First-principles data

| Crystal | Symmetry | Case | Theory | Remark | ΔE relative to the C2 ordered structure (75% unlike pairs) [meV atom⁻¹] |
|---|---|---|---|---|---|
| triclinic GeSiO4 | P1, No. 1 | ordered P1 structure with 25% unlike-atom pairs | PBEsol+D3(BJ) | doubtful: it includes the strain energy of another functional's geometry | -7.738 |